Computed values

1. Y₈C₃I₁₀ (space group C2/m, no. 12): r²SCAN+rVV10 density 5.35 g/cm³, energy above competing phases 22 meV/atom, cohesive energy 4.74 eV/atom, states at Fermi level 0.24 per eV per atom
2. YSeS (space group P2₁/c, no. 14): r²SCAN+rVV10, from the optical spectrum plasma energy of the free electrons 2.10 eV
3. rock salt terbium bismuthide: r²SCAN+rVV10 density 9.79 g/cm³, energy above competing phases -267 meV/atom, states at Fermi level 0.12 per eV per atom
4. LiLu₂CuSe₄ (space group P2₁/m, no. 11): r²SCAN+D4 calculated band gap 1.77 eV
5. ThBi₂ (space group P4/nmm, no. 129): r²SCAN+rVV10 magnetic moment 0.00 μB/atom
6. HoCd (space group Pm-3m, no. 221): r2SCAN (remark: 4f moments left out) magnetic moment 0.00 μB/atom
7. Ge₂SiSe₄ (space group Pc, no. 7): r2SCAN density-of-states mass of the electrons 1.58 mₑ, electron mass in the lightest direction 0.61 mₑ, electron mass in the heaviest direction 1.62 mₑ, electrons' distance to the next band at their edge 0.60 eV, density-of-states mass of the holes 1.61 mₑ, hole mass in the lightest direction 0.21 mₑ
8. double perovskite Pb₂MgTeO₆ (space group R-3, no. 148): HSE06 calculated least direct gap 4.35 eV, density 8.64 g/cm³, energy above competing phases 21 meV/atom
9. Hf2Nb3 (space group I4/mmm): PBE density 10.71 g/cm³, energy above competing phases 84 meV/atom, cohesive energy 6.67 eV/atom, states at Fermi level 1.75 per eV per atom
10. MgCuAl (space group F-43m, no. 216), wavelength: 250, thickness: 10: PBEsol yellowness b* -11, chroma C* 42, share of sunlight that a flat surface absorbs 20 %, share of daylight that a film 10 nm thick passes 56 %, width of the hyperbolic range of photon energy 0.00 eV
11. Sn₃IrPO₄ (space group R3, no. 146): HSE06 calculated band gap 1.85 eV
12. Sr2Al2SnSi (space group Imm2): r2SCAN density 3.84 g/cm³, energy above competing phases 42 meV/atom, cohesive energy 3.59 eV/atom, states at Fermi level 0.39 per eV per atom
13. Ga₁₁P₉Se₂S (space group I2₁2₁2₁, no. 24): HSE06 calculated band gap 2.37 eV
14. CaIr2P2 (space group P3221): r²SCAN+rVV10 density-of-states mass of the electrons 4.19 mₑ, electron mass in the lightest direction 0.84 mₑ, electron mass in the heaviest direction 1.19 mₑ, electrons' distance to the next band at their edge 0.41 eV, density-of-states mass of the holes 2.88 mₑ, hole mass in the lightest direction 0.60 mₑ
15. B2 ZrCu, temperature: 1200: PET-OMat, by classical dynamics at 300 K linear thermal expansion at 300 K in dynamics under a universal potential 12.4 10⁻⁶/K
16. K2CN2 (space group C2/m): r2SCAN highest vibration at Γ, without the longitudinal shift 2012 cm⁻¹, strongest Raman line between 120 and 400 cm⁻¹ 180 cm⁻¹, scattering efficiency of the strongest Raman line between 120 and 400 cm⁻¹ 112.2 10⁻⁹ per cm and steradian, scattering efficiency of all the Raman lines between 120 and 400 cm⁻¹, longitudinal ones aside 227.1 10⁻⁹ per cm and steradian, share of the strongest Raman line between 120 and 400 cm⁻¹ in the spectrum's area 27 %
17. Be₂VO₃F₃ (space group C2, no. 5): r2SCAN calculated least direct gap 3.21 eV
18. Cs₂BaTe₂ (space group P-3m1, no. 164): r²SCAN+rVV10 volume 49.2 Å³/atom
19. Rb₂Pt₃Se₄ (space group Fmmm, no. 69), temperature: 300: Boltzmann equation in PET-MAD, on a structure that the potential relaxed and DFT didn't share of the lattice thermal conductivity that is tunnelling between modes at 300 K by the Boltzmann equation in a learned potential 11 %, share of the heat-carrying phonons' scattering that is by four-phonon collisions at 300 K by the Boltzmann equation in a learned potential 21 %, free path beyond which half of the heat is carried at 300 K by the Boltzmann equation in a learned potential 7.7 nm
20. Bi₄HgSe₇ (space group C2/m, no. 12): r²SCAN+rVV10 calculated least direct gap 0.79 eV
21. LaAgSiS4 (space group Ama2): at 0 K, r²SCAN+rVV10 largest clamped Pockels coefficient r 3.04 pm/V, largest clamped n³r 47.7 pm/V, clamped n³r over the permittivity along the field in the best direction 3.85 pm/V
22. C15 NaPt₂ (space group Fd-3m, no. 227): r2SCAN phonon-limited resistivity at 300 K along the best direction in r2SCAN 11.13 μΩ cm
23. LiOH (lithium hydroxide) (space group I4₁/acd, no. 142): r2SCAN density 1.74 g/cm³, energy above competing phases -76 meV/atom, cohesive energy 3.90 eV/atom [experiment: LiOH (P4/nmm): density = 1430 kg/m³, or 1.43 g/cm³, cohesive energy = 263.68 kcal/mol (single crystal, 0 K)]
24. KLiBeF₄ (space group P6₃, no. 173): r²SCAN+rVV10 lowest optical vibration at Γ 57 cm⁻¹, highest vibration at Γ, with the longitudinal shift 912 cm⁻¹
25. LiAsTe₂ (space group R-3m, no. 166): r²SCAN, of the electrons alone, at long wavelengths birefringence 1.531, refractive index 4.500
26. Fr3BP2 (space group P21/c): r²SCAN+rVV10 volume 39.7 Å³/atom
27. Rb₃ScP₂ (space group Ibam, no. 72): r2SCAN formation energy -0.79 eV/atom
28. Ca₃PdPt₂Cd₃ (space group P-62m, no. 189): r2SCAN density 8.00 g/cm³, energy above competing phases -12 meV/atom, cohesive energy 3.52 eV/atom, states at Fermi level 0.34 per eV per atom
29. CaCd₃Ge₄P₈ (space group P-4, no. 81): a learned potential, Reuss's bound at 300 K, on a structure that the potential relaxed and DFT didn't Reuss bulk modulus at 300 K by a learned potential 71.1 GPa
30. ThSbSe (space group P4/nmm, no. 129): r²SCAN+rVV10, for the best-conducting or the mean polarisation (remark: above a zero of ε1 at 1.95 eV that is too damped to count) energy of the lowest plasmon for the best-conducting or the mean polarisation 16.32 eV
31. LiAs₃O₄Cl₂ (space group P1, no. 1): r²SCAN+rVV10 density 3.80 g/cm³, cohesive energy 3.87 eV/atom
32. Nb₂V₃Ga (space group P6₃/mmc, no. 194): r2SCAN formation energy -0.19 eV/atom